Computed values

- tantalum nitride (TaN) (P-62m), (10-10) slab, ε-phase structure, 18.0 Å slab, with a stepped cut in a cell of 2.91 × 10.40 Å, on one of the slab's two faces, for the Ta atom 2.00 Å below the outermost atom: DFT-r2SCAN (remark: r2SCAN probably overstates the clean faces' magnetism; may depend on the slab's thickness) net Bader charge 2.12 e, shortest tantalum-nitrogen distance 1.955 Å